Relaxed structures from a DFT study of these cases:
- tricarbonyl(trimethylenemethane)ruthenium adsorbed on a full inhibitor layer of butanoic acid (bound by nPrCOOH → C4H7O2* + ½ H2; 5.6 per nm²) on bare TiN(100)
- the reaction Ru(tmm)(CO)3 → Ru(tmm)(CO)2* + CO* (Ru(tmm)(CO)3 = tricarbonyl(trimethylenemethane)ruthenium) at a full inhibitor layer of butanoic acid (bound by nPrCOOH → C4H7O2* + ½ H2; 5.6 per nm²) on bare TiN(100)
- the reaction [C4H7O2]* + Ru(tmm)(CO)3 → [C4H7O2]Ru(tmm)(CO)2* + CO (Ru(tmm)(CO)3 = tricarbonyl(trimethylenemethane)ruthenium) at a full inhibitor layer of butanoic acid (bound by nPrCOOH → C4H7O2* + ½ H2; 5.6 per nm²) on bare TiN(100)
- tricarbonyl(trimethylenemethane)ruthenium adsorbed on a full inhibitor layer of butanoic acid (bound by nPrCOOH → C4H7O2* + ½ H2; 5.6 per nm²), less one molecule per cell, on bare TiN(100)
- the reaction Ru(tmm)(CO)3 → Ru(tmm)(CO)2* + CO* (Ru(tmm)(CO)3 = tricarbonyl(trimethylenemethane)ruthenium) at a full inhibitor layer of butanoic acid (bound by nPrCOOH → C4H7O2* + ½ H2; 5.6 per nm²), less one molecule per cell, on bare TiN(100)
- the reaction [C4H7O2]* + Ru(tmm)(CO)3 → [C4H7O2]Ru(tmm)(CO)2* + CO (Ru(tmm)(CO)3 = tricarbonyl(trimethylenemethane)ruthenium) at a full inhibitor layer of butanoic acid (bound by nPrCOOH → C4H7O2* + ½ H2; 5.6 per nm²), less one molecule per cell, on bare TiN(100)

They can include metastable forms and reference structures, such as a clean host or a free molecule. Learned potentials proposed many of the starting structures, and made any amorphous part.

A slab (C47H76N80O23RuTi80), relaxed in r2SCAN+rVV10 with the first 80 atoms held:
307
Lattice="13.3585 0 0 0 13.3585 0 0 0 30" pbc="T T F"
N 0 0 6
N 6.679 0 6
Ti 4.676 0.668 6
Ti 11.355 0.668 6
N 2.672 1.336 6
N 9.351 1.336 6
Ti 0.668 2.004 6
Ti 7.347 2.004 6
N 5.343 2.672 6
N 12.023 2.672 6
Ti 3.34 3.34 6
Ti 10.019 3.34 6
N 1.336 4.008 6
N 8.015 4.008 6
Ti 6.011 4.676 6
Ti 12.691 4.676 6
N 4.008 5.343 6
N 10.687 5.343 6
Ti 2.004 6.011 6
Ti 8.683 6.011 6
N 0 6.679 6
N 6.679 6.679 6
Ti 4.676 7.347 6
Ti 11.355 7.347 6
N 2.672 8.015 6
N 9.351 8.015 6
Ti 0.668 8.683 6
Ti 7.347 8.683 6
N 5.343 9.351 6
N 12.023 9.351 6
Ti 3.34 10.019 6
Ti 10.019 10.019 6
N 1.336 10.687 6
N 8.015 10.687 6
Ti 6.011 11.355 6
Ti 12.691 11.355 6
N 4.008 12.023 6
N 10.687 12.023 6
Ti 2.004 12.691 6
Ti 8.683 12.691 6
Ti 0 0 8.112
Ti 6.679 0 8.112
N 4.676 0.668 8.112
N 11.355 0.668 8.112
Ti 2.672 1.336 8.112
Ti 9.351 1.336 8.112
N 0.668 2.004 8.112
N 7.347 2.004 8.112
Ti 5.343 2.672 8.112
Ti 12.023 2.672 8.112
N 3.34 3.34 8.112
N 10.019 3.34 8.112
Ti 1.336 4.008 8.112
Ti 8.015 4.008 8.112
N 6.011 4.676 8.112
N 12.691 4.676 8.112
Ti 4.008 5.343 8.112
Ti 10.687 5.343 8.112
N 2.004 6.011 8.112
N 8.683 6.011 8.112
Ti 0 6.679 8.112
Ti 6.679 6.679 8.112
N 4.676 7.347 8.112
N 11.355 7.347 8.112
Ti 2.672 8.015 8.112
Ti 9.351 8.015 8.112
N 0.668 8.683 8.112
N 7.347 8.683 8.112
Ti 5.343 9.351 8.112
Ti 12.023 9.351 8.112
N 3.34 10.019 8.112
N 10.019 10.019 8.112
Ti 1.336 10.687 8.112
Ti 8.015 10.687 8.112
N 6.011 11.355 8.112
N 12.691 11.355 8.112
Ti 4.008 12.023 8.112
Ti 10.687 12.023 8.112
N 2.004 12.691 8.112
N 8.683 12.691 8.112
Ti 4.677 0.662 10.228
Ti 11.353 0.673 10.226
Ti 0.671 2.009 10.23
Ti 7.338 1.992 10.225
Ti 3.343 3.341 10.22
Ti 10.016 3.338 10.217
Ti 6.01 4.67 10.243
Ti 12.698 4.687 10.222
Ti 2.004 6.016 10.224
Ti 8.683 6.006 10.229
Ti 4.688 7.334 10.229
Ti 11.349 7.35 10.225
N 2.676 8.015 10.243
Ti 0.666 8.688 10.218
Ti 7.348 8.679 10.23
Ti 3.344 10.019 10.205
Ti 10.02 10.02 10.239
N 1.335 10.693 10.245
Ti 6.01 11.347 10.226
Ti 12.685 11.358 10.224
N 4.004 12.023 10.25
Ti 1.996 12.703 10.217
Ti 8.691 12.689 10.228
N 13.354 0.006 10.256
N 2.673 1.34 10.258
N 9.347 1.336 10.256
N 5.342 2.668 10.259
N 12.026 2.678 10.252
N 1.338 4.012 10.252
N 8.01 4.001 10.255
N 4.009 5.342 10.262
N 10.689 5.343 10.255
N -0.001 6.688 10.26
N 6.684 6.673 10.266
N 9.349 8.014 10.261
N 5.344 9.344 10.26
N 12.021 9.353 10.256
N 8.017 10.685 10.253
N 10.689 12.024 10.264
N 6.68 13.348 10.263
N 3.341 3.342 12.25
N 10.018 3.338 12.244
N 3.34 10.023 12.231
N 4.684 0.629 12.288
N 11.342 0.703 12.295
N 7.319 1.975 12.293
N 12.718 4.701 12.283
N 1.993 6.049 12.289
N 8.698 5.976 12.291
N 4.692 7.317 12.299
N 11.336 7.337 12.289
Ti 2.672 8.026 12.339
N 0.694 8.704 12.29
N 7.334 8.697 12.299
Ti 1.336 10.692 12.34
N 5.978 11.331 12.293
N 12.704 11.339 12.29
N 1.988 12.723 12.278
N 8.707 12.703 12.301
Ti 0 0.019 12.371
Ti 9.34 1.345 12.365
Ti 2.668 1.35 12.375
N 0.672 2.016 12.354
Ti 5.343 2.654 12.371
Ti 12.023 2.677 12.355
Ti 1.332 4.03 12.357
Ti 8.006 3.991 12.366
N 6.008 4.662 12.374
Ti 4.007 5.335 12.378
Ti 10.691 5.329 12.361
Ti 0.005 6.714 12.378
Ti 6.692 6.669 12.385
Ti 9.349 8.014 12.377
Ti 5.332 9.345 12.372
Ti 12.026 9.356 12.37
N 10.021 10.02 12.363
Ti 8.024 10.679 12.355
Ti 3.991 12.015 12.353
Ti 10.7 12.036 12.384
Ti 6.678 13.324 12.382
O 2.969 8.156 14.326
O 1.632 10.874 14.343
O 7.836 10.94 14.339
O 3.039 1.464 14.377
O 9.175 1.677 14.387
O 5.091 2.376 14.405
O 11.933 3.016 14.373
O 8.176 3.692 14.378
O 1.608 4.214 14.361
O 10.925 5.025 14.387
O 3.652 5.15 14.423
O 7.085 6.764 14.422
O 13.177 7.045 14.432
O 9.092 7.775 14.378
O 4.998 9.119 14.427
O 12.167 9.053 14.374
O 3.645 11.873 14.383
O 11.053 12.216 14.408
O 6.788 12.926 14.421
O 13.061 13.227 14.372
C 4.137 1.749 14.946
C 11.601 4.098 14.93
C 4.038 8.469 14.931
C 2.602 11.42 14.938
C 8.707 2.701 14.96
C 2.63 4.651 14.97
C 8.172 7.121 14.956
C 12.573 8.016 14.977
C 7.238 11.867 14.953
C 12.078 12.696 14.969
H 12.975 4.994 16.145
H 4.775 7.017 16.15
H 4.091 0.179 16.275
C 12.105 4.35 16.321
H 9.316 6.016 16.279
C 4.157 7.907 16.316
H 6.391 1.067 16.407
C 4.278 1.252 16.358
C 8.467 6.706 16.375
C 12.219 7.928 16.441
C 2.481 11.552 16.432
C 7.028 11.65 16.426
C 8.815 2.796 16.46
C 2.573 4.534 16.474
H 6.972 5.19 16.538
H 11.357 7.249 16.474
H 7.469 9.56 16.527
C 12.178 12.638 16.471
H 13.331 2.615 16.615
H 3.168 7.547 16.608
H 11.037 10.846 16.643
H 5.948 11.497 16.557
H 1.987 12.515 16.613
H 10.132 1.135 16.711
H 2.015 3.618 16.69
H 9.543 3.592 16.663
H 4.601 3.889 16.667
H 0.69 10.389 16.671
H 8.86 10.574 16.703
H 13.177 12.257 16.701
H 12.185 0.313 16.834
H 7.863 3.178 16.835
H 1.941 5.358 16.828
H 11.853 8.907 16.757
H 2.158 9.47 16.772
H 3.438 1.647 16.936
H 11.378 4.967 16.859
H 8.852 7.582 16.909
H 3.482 11.636 16.863
H 8.458 0.754 16.961
H 0.313 6.467 17.043
C 7.815 10.483 16.998
H 10.137 12.29 17.014
H 7.26 12.575 16.955
C 5.608 1.47 17.052
H 11.681 2.421 17.148
C 12.512 3.129 17.126
C 7.328 6.043 17.122
C 1.704 10.415 17.076
C 9.214 1.515 17.162
H 5.822 2.535 17.161
C 3.907 4.539 17.199
H 4.352 5.529 17.163
H 6.491 6.74 17.185
H 5.836 8.89 17.213
C 11.108 11.81 17.154
C 13.299 7.429 17.389
H 0.793 8.108 17.364
C 4.772 8.768 17.407
H 4.342 9.772 17.384
H 5.358 13.101 18.348
C 5.615 0.803 18.422
O 1.586 0.898 18.475
C 12.897 3.508 18.55
H 8.602 4.949 18.503
C 7.74 5.621 18.526
C 7.691 10.42 18.513
H 0.418 4.159 18.566
C 1.685 10.53 18.591
C 11.395 11.61 18.636
C 9.382 1.707 18.662
H 3.303 3.117 18.723
C 3.753 4.11 18.651
C 12.771 7.306 18.812
C 4.551 8.15 18.783
H 6.646 10.369 18.831
H 12.311 11.033 18.784
H 6.592 0.868 18.904
H 10.203 2.394 18.884
H 11.932 6.607 18.858
H 5.014 7.163 18.856
H 8.209 9.55 18.926
H 1.202 11.459 18.902
H 12.084 4.05 19.043
H 6.931 5.102 19.043
H 3.482 8.027 18.984
H 2.7 10.534 18.998
H 8.122 11.314 18.974
H 4.884 1.268 19.09
H 8.478 2.13 19.108
H 8.017 6.489 19.132
H 1.143 9.705 19.057
H 10.584 11.076 19.134
H 11.528 12.568 19.147
H 9.593 0.762 19.166
H 13.12 2.626 19.152
H 4.717 4.078 19.164
H 3.107 4.805 19.198
H 12.413 8.271 19.182
H 0.183 6.949 19.498
C 1.876 0.653 19.556
H 4.969 8.774 19.575
O 4.595 11.669 20.784
C 3.731 12.389 20.995
H 3.483 2.861 21.113
Ru 2.315 0.262 21.371
H 1.077 2.825 21.624
C 0.938 12.315 21.618
C 3.616 2.04 21.805
O 0.11 11.543 21.785
H 4.64 1.78 22.045
C 1.258 2.006 22.309
C 2.593 1.779 22.769
H 0.43 1.726 22.948
C 2.777 0.591 23.542
H 3.782 0.303 23.826
H 1.984 0.275 24.209

A slab (C47H76N80O23RuTi80), relaxed in r2SCAN+rVV10 with the first 80 atoms held:
307
Lattice="13.3585 0 0 0 13.3585 0 0 0 30" pbc="T T F"
N 0 0 6
N 6.679 0 6
Ti 4.676 0.668 6
Ti 11.355 0.668 6
N 2.672 1.336 6
N 9.351 1.336 6
Ti 0.668 2.004 6
Ti 7.347 2.004 6
N 5.343 2.672 6
N 12.023 2.672 6
Ti 3.34 3.34 6
Ti 10.019 3.34 6
N 1.336 4.008 6
N 8.015 4.008 6
Ti 6.011 4.676 6
Ti 12.691 4.676 6
N 4.008 5.343 6
N 10.687 5.343 6
Ti 2.004 6.011 6
Ti 8.683 6.011 6
N 0 6.679 6
N 6.679 6.679 6
Ti 4.676 7.347 6
Ti 11.355 7.347 6
N 2.672 8.015 6
N 9.351 8.015 6
Ti 0.668 8.683 6
Ti 7.347 8.683 6
N 5.343 9.351 6
N 12.023 9.351 6
Ti 3.34 10.019 6
Ti 10.019 10.019 6
N 1.336 10.687 6
N 8.015 10.687 6
Ti 6.011 11.355 6
Ti 12.691 11.355 6
N 4.008 12.023 6
N 10.687 12.023 6
Ti 2.004 12.691 6
Ti 8.683 12.691 6
Ti 0 0 8.112
Ti 6.679 0 8.112
N 4.676 0.668 8.112
N 11.355 0.668 8.112
Ti 2.672 1.336 8.112
Ti 9.351 1.336 8.112
N 0.668 2.004 8.112
N 7.347 2.004 8.112
Ti 5.343 2.672 8.112
Ti 12.023 2.672 8.112
N 3.34 3.34 8.112
N 10.019 3.34 8.112
Ti 1.336 4.008 8.112
Ti 8.015 4.008 8.112
N 6.011 4.676 8.112
N 12.691 4.676 8.112
Ti 4.008 5.343 8.112
Ti 10.687 5.343 8.112
N 2.004 6.011 8.112
N 8.683 6.011 8.112
Ti 0 6.679 8.112
Ti 6.679 6.679 8.112
N 4.676 7.347 8.112
N 11.355 7.347 8.112
Ti 2.672 8.015 8.112
Ti 9.351 8.015 8.112
N 0.668 8.683 8.112
N 7.347 8.683 8.112
Ti 5.343 9.351 8.112
Ti 12.023 9.351 8.112
N 3.34 10.019 8.112
N 10.019 10.019 8.112
Ti 1.336 10.687 8.112
Ti 8.015 10.687 8.112
N 6.011 11.355 8.112
N 12.691 11.355 8.112
Ti 4.008 12.023 8.112
Ti 10.687 12.023 8.112
N 2.004 12.691 8.112
N 8.683 12.691 8.112
Ti 4.677 0.663 10.222
Ti 11.353 0.672 10.231
Ti 0.668 2.01 10.228
Ti 7.342 1.993 10.221
Ti 3.341 3.341 10.214
Ti 10.018 3.338 10.218
N 1.336 4.011 10.247
Ti 6.009 4.669 10.236
Ti 12.694 4.685 10.218
Ti 2.005 6.016 10.22
Ti 8.682 6.007 10.228
Ti 4.684 7.336 10.224
Ti 11.345 7.355 10.228
N 2.675 8.015 10.244
Ti 0.666 8.691 10.22
Ti 7.35 8.682 10.232
Ti 3.342 10.018 10.207
Ti 6.013 11.346 10.225
Ti 12.684 11.356 10.231
N 4.005 12.022 10.245
Ti 1.996 12.7 10.215
Ti 8.695 12.687 10.233
N 13.354 0.005 10.252
N 2.672 1.339 10.255
N 9.349 1.335 10.256
N 5.343 2.668 10.253
N 12.025 2.677 10.257
N 8.011 4.002 10.255
N 4.008 5.341 10.261
N 10.687 5.345 10.253
N 6.682 6.674 10.257
N 13.356 6.688 10.252
N 9.347 8.016 10.271
N 5.345 9.344 10.26
N 12.02 9.353 10.263
Ti 10.02 10.02 10.251
N 1.335 10.693 10.251
N 8.019 10.686 10.258
N 10.69 12.023 10.274
N 6.682 13.349 10.259
N 3.338 3.341 12.243
N 10.02 3.34 12.249
N 3.341 10.02 12.237
N 4.685 0.631 12.279
N 11.344 0.704 12.303
N 7.32 1.978 12.289
Ti 1.334 4.018 12.349
N 12.717 4.702 12.276
N 1.994 6.045 12.282
N 8.693 5.975 12.289
N 4.687 7.316 12.293
N 11.332 7.338 12.297
Ti 2.676 8.024 12.343
N 0.698 8.704 12.286
N 7.331 8.699 12.301
N 5.979 11.332 12.291
N 12.707 11.338 12.298
Ti 3.998 12.016 12.344
N 1.992 12.723 12.276
N 8.71 12.705 12.306
Ti 0.006 0.026 12.362
Ti 2.67 1.348 12.368
Ti 9.344 1.343 12.366
N 0.673 2.018 12.354
Ti 5.342 2.662 12.359
Ti 12.023 2.688 12.366
Ti 8.008 3.99 12.365
N 6.004 4.66 12.367
Ti 4.001 5.33 12.378
Ti 10.687 5.338 12.357
Ti 0.009 6.703 12.358
Ti 6.675 6.662 12.365
Ti 9.335 8.01 12.398
Ti 5.332 9.343 12.372
Ti 12.022 9.346 12.382
N 10.021 10.018 12.388
Ti 1.341 10.695 12.352
Ti 8.022 10.686 12.366
Ti 10.711 12.035 12.404
Ti 6.675 13.333 12.372
O 2.969 8.141 14.346
O 13.096 13.252 14.348
O 3.048 1.448 14.371
O 9.184 1.672 14.386
O 5.08 2.407 14.371
O 11.945 3.072 14.406
O 8.185 3.686 14.383
O 1.585 4.22 14.352
O 10.916 5.07 14.371
O 3.614 5.184 14.421
O 6.999 6.744 14.38
O 13.26 7.031 14.389
O 9.018 7.73 14.412
O 12.246 9.039 14.392
O 4.997 9.11 14.43
O 1.662 10.897 14.375
O 7.809 10.975 14.353
O 3.681 11.886 14.364
O 6.773 12.969 14.408
O 11.094 12.234 14.454
C 4.151 1.75 14.919
C 11.593 4.159 14.94
C 2.643 11.451 14.945
C 8.721 2.696 14.963
C 2.545 4.777 14.96
C 8.074 7.081 14.952
C 12.77 8.043 14.971
C 4.027 8.491 14.952
C 7.224 11.919 14.954
C 12.122 12.745 14.981
H 4.447 0.145 16.172
H 12.837 5.191 16.224
C 4.37 1.23 16.308
C 12.03 4.459 16.348
H 9.165 5.991 16.341
H 4.463 7.003 16.298
C 2.351 4.989 16.44
H 6.887 5.01 16.357
C 8.276 6.63 16.376
C 4.106 8.036 16.385
C 2.578 11.626 16.439
C 7.033 11.741 16.433
H 6.479 1.374 16.479
C 8.842 2.785 16.463
H 10.866 7.056 16.527
C 12.748 8.059 16.474
C 12.261 12.809 16.48
H 2.134 6.057 16.56
H 10.732 8.786 16.595
H 7.692 9.716 16.65
H 5.981 11.456 16.566
H 2.187 12.638 16.608
H 12.151 0.507 16.749
H 10.162 1.124 16.688
H 0.021 2.833 16.744
H 9.566 3.583 16.665
H 1.46 4.44 16.739
H 8.973 10.876 16.688
H 13.306 12.585 16.703
H 7.892 3.159 16.849
H 11.221 5.002 16.847
H 3.086 7.959 16.766
H 13.174 9.001 16.817
H 1.988 9.599 16.781
H 3.599 11.632 16.829
H 3.455 1.393 16.882
H 0.004 7.24 16.858
H 0.682 10.739 16.859
H 11.347 10.919 16.897
H 7.14 12.71 16.923
H 8.495 0.74 16.968
C 5.605 1.74 17.021
H 5.652 2.83 16.966
H 4.442 5.066 16.953
C 7.117 5.871 16.99
H 6.228 6.501 16.971
H 8.557 7.501 16.978
C 11.312 7.941 16.977
H 6.016 8.791 16.983
C 7.957 10.698 17.042
C 1.723 10.592 17.148
H 10.298 12.294 17.141
C 9.253 1.503 17.157
H 11.719 2.508 17.164
C 12.488 3.283 17.188
H 3.685 3.515 17.214
C 3.529 4.59 17.314
C 4.984 8.823 17.336
H 4.688 9.875 17.321
C 11.32 11.941 17.288
O 1.577 1.231 18.42
C 7.416 5.449 18.422
H 5.563 0.19 18.545
C 5.62 1.281 18.473
H 8.33 4.852 18.48
C 11.243 7.87 18.494
C 12.734 3.714 18.628
C 7.908 10.719 18.562
C 9.448 1.69 18.655
H 0.166 4.468 18.687
C 1.875 10.656 18.659
C 3.282 4.924 18.778
H 6.604 4.851 18.843
H 5.208 7.243 18.811
H 10.213 7.767 18.843
C 4.887 8.286 18.759
C 11.675 11.955 18.769
H 10.299 2.342 18.868
H 3.043 5.982 18.91
H 11.809 7.015 18.874
H 11.66 8.773 18.95
H 6.887 10.592 18.93
H 12.652 11.5 18.943
H 8.273 11.676 18.949
H 6.523 1.6 18.996
H 4.76 1.686 19.017
H 8.524 9.928 18.997
H 2.913 10.49 18.957
H 1.579 11.636 19.04
H 8.569 2.15 19.113
H 11.833 4.162 19.058
H 7.556 6.321 19.068
H 3.856 8.328 19.121
H 9.625 0.738 19.158
H 2.442 4.344 19.172
H 1.257 9.906 19.159
H 11.719 12.978 19.154
H 13.021 2.873 19.262
H 4.16 4.705 19.391
H 10.943 11.406 19.365
C 1.836 0.996 19.511
H 5.505 8.86 19.45
O 4.485 11.974 20.801
H 3.489 3.177 21.032
C 3.63 12.711 20.991
Ru 2.244 0.626 21.339
H 1.079 3.228 21.532
C 0.835 12.717 21.615
C 3.594 2.369 21.744
O 13.351 11.971 21.819
H 4.608 2.082 21.996
C 1.234 2.417 22.234
C 2.559 2.162 22.708
H 0.394 2.175 22.873
C 2.702 0.983 23.506
H 3.696 0.67 23.8
H 1.896 0.704 24.173

A slab (C43H69N80O21RuTi80), relaxed in r2SCAN+rVV10 with the first 80 atoms held:
294
Lattice="13.3585 0 0 0 13.3585 0 0 0 30" pbc="T T F"
N 0 0 6
N 6.679 0 6
Ti 4.676 0.668 6
Ti 11.355 0.668 6
N 2.672 1.336 6
N 9.351 1.336 6
Ti 0.668 2.004 6
Ti 7.347 2.004 6
N 5.343 2.672 6
N 12.023 2.672 6
Ti 3.34 3.34 6
Ti 10.019 3.34 6
N 1.336 4.008 6
N 8.015 4.008 6
Ti 6.011 4.676 6
Ti 12.691 4.676 6
N 4.008 5.343 6
N 10.687 5.343 6
Ti 2.004 6.011 6
Ti 8.683 6.011 6
N 0 6.679 6
N 6.679 6.679 6
Ti 4.676 7.347 6
Ti 11.355 7.347 6
N 2.672 8.015 6
N 9.351 8.015 6
Ti 0.668 8.683 6
Ti 7.347 8.683 6
N 5.343 9.351 6
N 12.023 9.351 6
Ti 3.34 10.019 6
Ti 10.019 10.019 6
N 1.336 10.687 6
N 8.015 10.687 6
Ti 6.011 11.355 6
Ti 12.691 11.355 6
N 4.008 12.023 6
N 10.687 12.023 6
Ti 2.004 12.691 6
Ti 8.683 12.691 6
Ti 0 0 8.112
Ti 6.679 0 8.112
N 4.676 0.668 8.112
N 11.355 0.668 8.112
Ti 2.672 1.336 8.112
Ti 9.351 1.336 8.112
N 0.668 2.004 8.112
N 7.347 2.004 8.112
Ti 5.343 2.672 8.112
Ti 12.023 2.672 8.112
N 3.34 3.34 8.112
N 10.019 3.34 8.112
Ti 1.336 4.008 8.112
Ti 8.015 4.008 8.112
N 6.011 4.676 8.112
N 12.691 4.676 8.112
Ti 4.008 5.343 8.112
Ti 10.687 5.343 8.112
N 2.004 6.011 8.112
N 8.683 6.011 8.112
Ti 0 6.679 8.112
Ti 6.679 6.679 8.112
N 4.676 7.347 8.112
N 11.355 7.347 8.112
Ti 2.672 8.015 8.112
Ti 9.351 8.015 8.112
N 0.668 8.683 8.112
N 7.347 8.683 8.112
Ti 5.343 9.351 8.112
Ti 12.023 9.351 8.112
N 3.34 10.019 8.112
N 10.019 10.019 8.112
Ti 1.336 10.687 8.112
Ti 8.015 10.687 8.112
N 6.011 11.355 8.112
N 12.691 11.355 8.112
Ti 4.008 12.023 8.112
Ti 10.687 12.023 8.112
N 2.004 12.691 8.112
N 8.683 12.691 8.112
Ti 4.684 0.684 10.216
Ti 11.364 0.675 10.234
Ti 0.669 2.006 10.238
Ti 7.34 1.996 10.223
Ti 3.334 3.334 10.226
Ti 10.018 3.34 10.223
Ti 6.01 4.669 10.24
Ti 12.701 4.686 10.23
Ti 2.009 6.024 10.232
Ti 8.685 6.007 10.233
Ti 4.689 7.336 10.225
Ti 11.348 7.348 10.228
N 2.676 8.012 10.25
Ti 0.659 8.669 10.216
Ti 7.342 8.68 10.233
N 5.348 9.345 10.25
Ti 3.352 9.992 10.2
Ti 10.012 10.016 10.237
N 1.334 10.691 10.227
Ti 6.033 11.345 10.213
Ti 12.666 11.361 10.218
N 4.004 12.023 10.225
Ti 1.981 12.724 10.222
Ti 8.694 12.695 10.227
N 13.352 0.005 10.265
N 2.67 1.34 10.258
N 9.351 1.337 10.257
N 5.342 2.675 10.257
N 12.027 2.678 10.257
N 1.338 4.012 10.261
N 8.012 4.004 10.258
N 4.009 5.34 10.26
N 10.69 5.343 10.263
N -0.001 6.682 10.26
N 6.684 6.673 10.268
N 9.348 8.014 10.263
N 12.017 9.352 10.254
N 8.021 10.686 10.258
N 10.683 12.026 10.257
N 6.682 13.353 10.256
Ti 1.337 10.693 12.197
Ti 3.997 12.023 12.192
N 4.683 0.627 12.283
N 11.346 0.701 12.308
N 7.315 1.979 12.293
N 3.338 3.336 12.257
N 10.021 3.341 12.252
N 12.723 4.7 12.287
N 8.7 5.976 12.297
N 1.995 6.054 12.302
N 4.693 7.328 12.307
N 11.335 7.34 12.294
N 0.695 8.709 12.289
N 7.333 8.704 12.305
N 3.324 10.05 12.272
N 5.977 11.341 12.275
N 12.705 11.331 12.289
N 8.698 12.707 12.308
Ti 13.355 -0.001 12.398
Ti 2.661 1.327 12.378
Ti 9.344 1.345 12.366
N 0.673 2.006 12.368
Ti 5.33 2.649 12.37
Ti 12.032 2.671 12.364
Ti 1.346 4.028 12.375
Ti 7.999 3.994 12.372
N 6.01 4.665 12.372
Ti 4.018 5.342 12.37
Ti 10.694 5.326 12.377
Ti 0.009 6.722 12.379
Ti 6.69 6.675 12.392
Ti 2.688 8.025 12.356
Ti 9.346 8.021 12.381
Ti 5.335 9.345 12.353
Ti 12.019 9.357 12.362
N 10.016 10.02 12.362
Ti 8.014 10.694 12.371
Ti 10.69 12.032 12.369
N 2.005 12.681 12.363
Ti 6.681 13.334 12.372
O 3.037 1.39 14.393
O 9.173 1.68 14.38
O 5.037 2.417 14.399
O 11.962 3.014 14.377
O 8.173 3.693 14.388
O 1.642 4.241 14.395
O 10.959 5.022 14.419
O 3.665 5.219 14.379
O 7.081 6.799 14.408
O 13.157 7.057 14.424
O 9.094 7.797 14.389
O 2.948 8.302 14.391
O 12.173 9.079 14.383
O 4.956 9.323 14.388
O 7.782 10.977 14.383
O 10.997 12.168 14.377
O 6.702 12.948 14.418
O 13.044 13.095 14.424
C 11.646 4.095 14.947
C 3.852 9.011 14.923
C 4.094 1.798 14.963
C 8.719 2.706 14.962
C 2.629 4.799 14.962
C 8.153 7.172 14.964
C 12.555 8.025 14.974
C 7.137 11.888 14.966
C 12.046 12.54 14.974
H 1.96 10.808 15.261
H 3.521 11.619 15.294
C 2.836 11.004 15.894
H 12.906 5.124 16.219
C 3.519 9.667 16.231
C 12.17 4.32 16.342
C 4.217 1.478 16.43
H 0.303 2.79 16.392
H 9.252 6.144 16.396
C 8.379 6.812 16.409
C 12.269 7.928 16.449
H 6.753 9.556 16.412
H 10.729 10.66 16.418
C 6.832 11.693 16.433
H 4.136 0.388 16.505
C 8.874 2.795 16.459
C 2.543 4.969 16.456
H 6.892 5.292 16.472
C 12.136 12.262 16.452
H 10.256 1.173 16.589
H 6.338 1.516 16.556
H 9.573 3.62 16.641
H 3.828 6.67 16.599
H 11.857 6.935 16.634
H 13.041 11.659 16.589
H 5.754 11.855 16.556
H 1.602 5.495 16.651
H 11.507 8.664 16.709
H 2.839 9.039 16.807
H 4.426 9.844 16.811
H 8.322 10.205 16.819
H 3.322 1.861 16.935
H 7.922 3.133 16.876
H 2.408 3.973 16.892
H 4.634 5.151 16.863
H 0.984 7.539 16.895
H 8.705 7.715 16.937
H 10.045 12.174 16.941
H 1.927 12.714 16.855
H 8.614 0.738 16.97
H 12.113 2.278 17.01
H 5.584 3.04 16.968
C 12.816 3.115 17.005
H 11.37 4.743 16.959
C 7.25 10.341 16.989
C 10.932 11.54 17.033
H 7.309 12.51 16.986
H 12.344 13.207 16.968
C 9.364 1.52 17.118
C 5.493 1.957 17.092
C 3.714 5.697 17.085
C 7.198 6.144 17.086
H 6.347 6.832 17.088
C 2.399 11.769 17.128
H 0.473 9.18 17.235
C 0.161 8.132 17.308
H 1.678 11.185 17.705
H 3.246 11.982 17.788
C 13.257 3.432 18.429
H 0.601 4.269 18.451
H 8.372 5.015 18.522
C 7.518 5.698 18.506
C 6.926 10.213 18.471
C 11.154 11.148 18.488
C 5.537 1.583 18.566
C 9.656 1.704 18.599
C 3.541 5.867 18.587
H 12.051 10.529 18.593
H 5.484 0.497 18.699
H 5.855 10.338 18.658
H 10.431 2.458 18.754
H 2.628 6.422 18.818
H 13.039 6.686 18.844
C 13.266 7.752 18.76
H 0.384 2.574 18.895
H 7.214 9.233 18.859
H 10.31 10.58 18.885
H 6.455 1.931 19.043
H 6.671 5.178 18.96
H 4.377 6.415 19.026
H 10.002 0.774 19.055
H 4.695 2.023 19.108
H 8.767 2.032 19.144
H 12.404 3.711 19.054
H 3.473 4.898 19.09
H 7.768 6.549 19.146
H 7.453 10.972 19.057
H 11.294 12.028 19.121
H 12.416 8.302 19.17
O 0.552 13.319 19.321
H 0.776 7.957 19.389
O 3.172 9.344 19.489
C 1.039 12.57 20.037
C 2.643 10.121 20.144
H 3.652 0.285 21.235
Ru 1.866 11.414 21.316
H 4.641 12.097 21.311
C 3.736 12.623 21.588
C 0.286 10.42 21.743
O 12.704 9.829 22.018
H 1.672 0.554 22.689
C 3.064 12.251 22.795
H 3.991 10.291 22.863
C 1.8 12.885 23.007
C 3.099 10.856 23.104
H 1.19 12.565 23.843
H 2.516 10.493 23.941
